Calculated properties

| formula | symmetry | system | method | remark | result | lab value |
|---|---|---|---|---|---|---|
| GeBiInTe4 | I-4m2 | at 4 GPa | PBEsol | doubtful | density of states within about 0.2 eV of the Fermi energy 0.279 states/eV per atom | - |
| Ag5CuSn2 | Pm | [001] axis strained by -1.5%, remaining dimensions unchanged | LDA | - | density of states within about 0.2 eV of the Fermi energy 0.262 states/eV per atom; E_strained − E_unstrained 1.968 meV atom⁻¹; stress along the uniaxial loading direction (positive for tension) -2.331 GPa | - |
| AlInGa4N6 | Cm | +1.5% [100]/[010] shear strain | PBE | - | hole effective mass mh* harmonically averaged over directions 0.450 m0; E_strained − E_unstrained 0.816 meV atom⁻¹; stress in shear 1.435 GPa | - |
| ZnS | P63mc | biaxial ε∥ = +2%, (0001) plane | Stillinger-Weber (force field) | - | E_strained − E_unstrained 4.552 meV atom⁻¹; ⟨σ∥⟩ (tension positive) 1.888 GPa | - |
| SnGe3Se4 | Pm | - | GLLB-SC | - | electron effective mass m* 0.25 m0 | - |
| H2ZnSO5 | P-1 | (100)-plane biaxial strain: -3.6%, cell clamped out of plane | mBJ | doubtful: the differences between the cells may be largely numerical noise or rounding | electron effective mass m* 0.56 m0 | - |
| tetragonal perovskite BaTiO3 | - | constrained to the PbTiO3 lattice | GW (G0W0 from LDA) | - | calculated direct gap Eg,dir 4.165 eV | unstrained BaTiO3 (tetragonal, P4mm): smallest direct gap = 3.05 eV (single crystal, 298 K, from k^2 extrapolation, optical absorption edge) |
| In2AlAs3 | P3m1 | - | PBEsol | - | V/N 26.3 Å³ per atom | - |
| FeB-type YNi | Pnma | - | PBEsol | - | density of states within about 0.2 eV of the Fermi energy 0.748 states/eV per atom | - |
| NbPtS4 | C2/m | at 0.5 GPa | MS2 | - | density of states within about 0.2 eV of the Fermi energy 0.612 states/eV per atom | - |
| TiCoCuAl | P4mm | - | PBEsol | - | a-axis length 2.806 Å; lattice parameter c 6.428 Å; calculated density 6.474 g/cc; nearest-neighbor distance averaged over all atoms 2.495 Å; shortest Cu–neighbor distance in the first coordination shell 2.530 Å; maximum first-shell Cu–neighbour separation r_max 3.042 Å | - |
| LiInBr4 | Cmmm | - | SevenNet-0+D3(BJ) (machine-learned potential) | - | lowest optical-branch frequency at the BZ center (negative for an imaginary mode) -73.73 cm^-1 | - |